An O atom (bonded to 1 In and 2 Ga; 2.58 Å from the defect) at interstitial H (charge -1; as H on metal; nearest metals In at 1.8 Å, In at 2.0 Å, Ga at 2.7 Å, Ga at 2.9 Å and Ga at 3.0 Å) in amorphous InGaO_x (In/Ga = 1/2) was studied in HSE06 on r2SCAN geometries (remark: such values missed their lab check; a learned potential made the glass; usually not the lowest form at this charge), where its quadrupole coupling C_Q of ¹⁷O equals -5.12 MHz.
An O atom (bonded to 4 In at 2.08 to 2.28 Å) in amorphous InZnO_x (In/Zn = 2/1) (pristine, quenched model 3) was studied in r²SCAN (remark: such values missed their lab check; a learned potential made the glass), where its quadrupole coupling C_Q of ¹⁷O equals -1.60 MHz and its field-gradient asymmetry η equals 0.43.
An O atom (bonded to 3 In; 3.17 Å from the defect) at an O vacancy with one H 2.7 Å away (charge -1; as H on metal; the missing O was bonded to 2 In and 1 Zn; the metals nearest to the vacant site are Zn at 1.7 Å, In at 1.7 Å, In at 2.3 Å, Zn at 3.2 Å and In at 3.3 Å) in amorphous InGaZnO4 of low density (5.53 g/cm³) was studied in LAK on r2SCAN geometries (remark: such values missed their lab check; a learned potential made the glass; metals trap two of the electrons, and in HSE06 such forms are almost never as stable as charge +1), where its quadrupole coupling C_Q of ¹⁷O equals 3.64 MHz.
Within r²SCAN, an O atom (bonded to 3 In and 1 Zn; 2.49 Å from the defect) at interstitial H (charge +1; as a hydroxyl; nearest metals Zn at 2.4 Å, In at 2.5 Å, Zn at 2.7 Å, In at 2.7 Å and Ga at 3.0 Å) in amorphous oxide with a metal composition of In:Ga:Zn = 2:1:3 (remark: such values missed their lab check; a learned potential made the glass; includes a lasting rearrangement of the glass) is found to have a quadrupole coupling C_Q of ¹⁷O of 2.75 MHz and a field-gradient asymmetry η of 0.70.
An O atom (bonded to 2 In and 1 Ga; 3.45 Å from the defect) at interstitial H (charge -1; as a hydroxyl; nearest metals Ga at 2.5 Å, In at 2.7 Å, In at 2.8 Å, In at 3.0 Å and Ga at 3.0 Å) in amorphous oxide with a metal composition of In:Ga:Zn = 2:3:1 was studied in LAK on r2SCAN geometries (remark: such values missed their lab check; a learned potential made the glass; it may ionize in a larger cell; metals trap two of the electrons, and in HSE06 such forms are almost never as stable as charge +1), where its quadrupole coupling C_Q of ¹⁷O equals 5.05 MHz.
An O atom (neighbours Ga at 1.83 Å (which has 4 O), Zn at 1.89 Å (3 O), Zn at 2.06 Å (4 O); 3.32 Å from the defect) at an O vacancy (charge 0; the missing O was bonded to 2 Ga and 1 Zn; nearest metals Ga at 1.2 Å, Ga at 1.5 Å, Zn at 2.7 Å, Ga at 3.5 Å and Zn at 3.6 Å) in amorphous GaZnO_x (Ga/Zn = 2/1) was studied in r²SCAN (remark: such values missed their lab check; a learned potential made the glass; includes a lasting rearrangement of the glass), where its quadrupole coupling C_Q of ¹⁷O equals 5.36 MHz and its field-gradient asymmetry η equals 0.61.
An O atom (bonded to 3 In and 1 Zn at 1.96 to 2.23 Å) in amorphous InZnO_x (In/Zn = 1/1) (pristine, quenched model 5) was studied in r²SCAN (remark: such values missed their lab check; a learned potential made the glass), where its quadrupole coupling C_Q of ¹⁷O equals -1.65 MHz and its field-gradient asymmetry η equals 0.62.
Within LAK on r2SCAN geometries, an O atom (bonded to 3 In; 2.93 Å from the defect) at an O vacancy holding one H (charge +1; as H on metal; the missing O was bonded to 1 In and 2 Zn; nearest metals Zn at 1.9 Å, Zn at 2.0 Å, In at 2.3 Å, Zn at 2.8 Å and Zn at 3.1 Å) in amorphous In-Ga-Zn oxide (In:Ga:Zn = 5:1:6) (remark: such values missed their lab check; a learned potential made the glass; includes a lasting rearrangement of the glass) is found to have a quadrupole coupling C_Q of ¹⁷O of 5.00 MHz.
Within r²SCAN, an O atom (bonded to 3 In and 1 Zn; to 3 In without the defect; 3.63 Å from the defect) at interstitial H (charge -1; as a hydroxyl; nearest metals In at 2.5 Å, In at 2.7 Å, In at 2.8 Å, Ga at 2.8 Å and Ga at 2.9 Å) in amorphous oxide with a metal composition of In:Ga:Zn = 10:1:1 (remark: such values missed their lab check; a learned potential made the glass; it may ionize in a larger cell; metals trap two of the electrons, and in HSE06 such forms are almost never as stable as charge +1) is found to have a quadrupole coupling C_Q of ¹⁷O of 3.78 MHz and a field-gradient asymmetry η of 0.79.
Within HSE06 on r2SCAN geometries, an O atom (bonded to 1 Ga and 2 Zn; 3.98 Å from the defect) at interstitial H (charge +1; as a hydroxyl; nearest metals Zn at 2.4 Å, Ga at 2.4 Å, Zn at 2.5 Å, Zn at 2.7 Å and Ga at 2.9 Å) in amorphous GaZnO_x (Ga/Zn = 1/2) (remark: such values missed their lab check; a learned potential made the glass; the sign means little, as η is near 1) is found to have a quadrupole coupling C_Q of ¹⁷O of 5.09 MHz.
Within HSE06 on r2SCAN geometries, an O atom (bonded to 2 In and 1 Ga at 1.87 to 2.12 Å) in amorphous InGaO_x (In/Ga = 2/1) (pristine, quenched model 3) (remark: such values missed their lab check; a learned potential made the glass) is found to have a quadrupole coupling C_Q of ¹⁷O of 5.17 MHz.
An O atom (bonded to 2 In and 2 Zn; 3.28 Å from the defect) at an O vacancy (charge +2; the missing O was bonded to 2 In and 1 Ga; nearest metals In at 1.4 Å, In at 2.5 Å, Zn at 2.9 Å, Ga at 3.0 Å and Zn at 3.3 Å) in amorphous In-Ga-Zn oxide (In:Ga:Zn = 5:1:3) was studied in r²SCAN (remark: such values missed their lab check; a learned potential made the glass; includes a lasting rearrangement of the glass), where its quadrupole coupling C_Q of ¹⁷O equals -2.32 MHz and its field-gradient asymmetry η equals 0.61.
Within r²SCAN, an O atom (bonded to 3 Ga; 3.72 Å from the defect) at interstitial H (charge -1; as a hydroxyl; nearest metals Ga at 2.4 Å, Ga at 2.5 Å, Ga at 2.5 Å, Ga at 2.6 Å and Zn at 2.6 Å) in amorphous GaZnO_x (Ga/Zn = 5/1) (remark: such values missed their lab check; a learned potential made the glass; metals trap two of the electrons; includes a lasting rearrangement of the glass) is found to have a quadrupole coupling C_Q of ¹⁷O of 5.77 MHz and a field-gradient asymmetry η of 0.58.
Within HSE06 on r2SCAN geometries, an O atom (bonded to 4 Zn at 1.96 to 2.06 Å) in amorphous Ga-Zn oxide (Ga:Zn = 1:5) (defect-free, quenched sample 7) (remark: such values missed their lab check; a learned potential made the glass) is found to have a quadrupole coupling C_Q of ¹⁷O of 3.68 MHz.
Within LAK on r2SCAN geometries, an O atom (bonded to 2 Ga and 1 Zn; 3.10 Å from the defect) at an O vacancy (charge 0; the missing O was bonded to 1 In, 1 Ga and 1 Zn; nearest metals Ga at 1.5 Å, In at 1.6 Å, Zn at 2.2 Å, Ga at 3.3 Å and Ga at 3.6 Å) in amorphous oxide with a metal composition of In:Ga:Zn = 1:4:1 (remark: such values missed their lab check; a learned potential made the glass) is found to have a quadrupole coupling C_Q of ¹⁷O of 5.85 MHz.
An O atom (bonded to 3 In; to 3 In and 1 Ga without the defect; 2.77 Å from the defect) at an O vacancy holding one H (charge +1; as H on metal; the missing O was bonded to 4 In; nearest metals In at 2.1 Å, In at 2.2 Å, In at 2.6 Å, In at 2.6 Å and In at 3.7 Å) in amorphous oxide with a metal composition of In:Ga:Zn = 3:1:1 was studied in LAK on r2SCAN geometries (remark: such values missed their lab check; a learned potential made the glass), where its quadrupole coupling C_Q of ¹⁷O equals 4.01 MHz.
An O atom (bonded to 3 In and 1 Zn at 2.00 to 2.22 Å) in amorphous oxide with a metal composition of In:Ga:Zn = 3:2:1 (pristine, quenched model 5) was studied in HSE06 on r2SCAN geometries (remark: such values missed their lab check; a learned potential made the glass), where its quadrupole coupling C_Q of ¹⁷O equals 1.08 MHz.
Within LAK on r2SCAN geometries, an O atom (bonded to 1 Ga and 3 Zn; 3.52 Å from the defect) at interstitial H (charge -1; as a hydroxyl; nearest metals Zn at 2.5 Å, Ga at 2.5 Å, Zn at 2.5 Å, Ga at 2.7 Å and Zn at 3.0 Å) in amorphous In-Ga-Zn oxide (In:Ga:Zn = 1:3:6) (remark: such values missed their lab check; a learned potential made the glass; metals trap two of the electrons, and in HSE06 such forms are almost never as stable as charge +1; includes a lasting rearrangement of the glass) is found to have a quadrupole coupling C_Q of ¹⁷O of 1.50 MHz.
Within HSE06 on r2SCAN geometries, an O atom (bonded to 3 In at 2.03 to 2.16 Å) in amorphous InGaO_x (In/Ga = 3/1) (pristine, quenched model 7) (remark: such values missed their lab check; a learned potential made the glass) is found to have a quadrupole coupling C_Q of ¹⁷O of 6.57 MHz.
An O atom (bonded to 3 Ga; 3.76 Å from the defect) at an O vacancy (charge +2; the missing O was bonded to 3 Ga; nearest metals Ga at 1.7 Å, Ga at 2.1 Å, Ga at 2.8 Å, Ga at 3.1 Å and Ga at 3.6 Å) in a-Ga2O3 was studied in HSE06 on r2SCAN geometries (remark: such values missed their lab check; a learned potential made the glass; includes a lasting rearrangement of the glass), where its quadrupole coupling C_Q of ¹⁷O equals 5.33 MHz.
An O atom (bonded to 1 In and 3 Zn; 2.60 Å from the defect) at an O vacancy holding two H (charge 0; as two H on metals; the missing O was bonded to 1 In and 3 Zn; nearest metals Zn at 1.8 Å, In at 1.8 Å, Zn at 2.2 Å, Zn at 2.7 Å and In at 3.2 Å) in amorphous In-Zn oxide (In:Zn = 1:2) was studied in LAK on r2SCAN geometries (remark: such values missed their lab check; a learned potential made the glass), where its quadrupole coupling C_Q of ¹⁷O equals 3.41 MHz.
An O atom (bonded to 2 In and 2 Zn at 1.97 to 2.22 Å) in amorphous InZnO_x (In/Zn = 1/5) (pristine, quenched model 3) was studied in r²SCAN (remark: such values missed their lab check; a learned potential made the glass), where its quadrupole coupling C_Q of ¹⁷O equals 3.21 MHz and its field-gradient asymmetry η equals 0.46.
Within HSE06 on r2SCAN geometries, an O atom (bonded to 3 Ga; 1.87 Å from the defect) at interstitial H (charge -1; as a hydroxyl; nearest metals Zn at 2.2 Å, Zn at 2.5 Å, Ga at 2.7 Å, Ga at 2.8 Å and Ga at 3.0 Å) in amorphous GaZnO_x (Ga/Zn = 1/1) (remark: such values missed their lab check; a learned potential made the glass; metals trap two of the electrons; the sign means little, as η is near 1) is found to have a quadrupole coupling C_Q of ¹⁷O of -4.68 MHz.
Within r²SCAN, an O atom (bonded to 4 In at 2.15 to 2.28 Å) in amorphous In2O3 (defect-free, quenched sample 5) (remark: such values missed their lab check; a learned potential made the glass) is found to have a quadrupole coupling C_Q of ¹⁷O of 3.19 MHz and a field-gradient asymmetry η of 0.37.
Within HSE06 on r2SCAN geometries, an O atom (bonded to 2 Ga and 1 Zn; 2.25 Å from the defect) at interstitial H (charge +1; as a hydroxyl; nearest metals Ga at 2.4 Å, Zn at 2.6 Å, In at 3.0 Å, Ga at 3.1 Å and Zn at 3.3 Å) in amorphous oxide with a metal composition of In:Ga:Zn = 1:3:2 (remark: such values missed their lab check; a learned potential made the glass) is found to have a quadrupole coupling C_Q of ¹⁷O of 5.85 MHz.
An O atom (bonded to 1 In and 2 Ga at 1.82 to 2.15 Å) in amorphous InGaO_x (In/Ga = 1/5) (pristine, quenched model 4) was studied in HSE06 on r2SCAN geometries (remark: such values missed their lab check; a learned potential made the glass), where its quadrupole coupling C_Q of ¹⁷O equals 6.34 MHz.
Within HSE06 on r2SCAN geometries, an O atom (bonded to 1 In, 1 Ga and 1 Zn at 1.86 to 2.14 Å) in amorphous oxide with a metal composition of In:Ga:Zn = 1:2:1 (pristine, quenched model 5) (remark: such values missed their lab check; a learned potential made the glass) is found to have a quadrupole coupling C_Q of ¹⁷O of 2.76 MHz.
Within LAK on r2SCAN geometries, an O atom (bonded to 3 In and 1 Zn; 3.01 Å from the defect) at an O vacancy with one H 3.4 Å away (charge -1; as H on metal; the missing O was bonded to 1 In, 1 Ga and 2 Zn; the metals nearest to the vacant site are In at 1.4 Å, In at 2.1 Å, In at 2.1 Å, Zn at 3.0 Å and Ga at 3.4 Å) in amorphous oxide with a metal composition of In:Ga:Zn = 4:2:3 (remark: such values missed their lab check; a learned potential made the glass; metals trap two of the electrons, and in HSE06 such forms are almost never as stable as charge +1) is found to have a quadrupole coupling C_Q of ¹⁷O of 1.84 MHz.